When beryllium replacing boron complexed with beryllium replacing boron in BN (boron nitride) (F-43m, no. 216) (charge -1, spin 1/2, about C2v symmetry, nucleus: B with 4 N at 1.53 to 1.57 Å, 2.95 Å from the atom with the most spin, mean of 4 alike) is calculated with HSE06, the ¹¹B quadrupolar coupling constant C$_{Q}$ is -0.44 MHz, the η is 0.13, the spin density integrated over the atom's Voronoi cell is -0.004 electrons, the PAW-sphere s spin population of the atom is -0.001 electrons and the p-orbital spin population in the atom's PAW sphere is -0.003 electrons.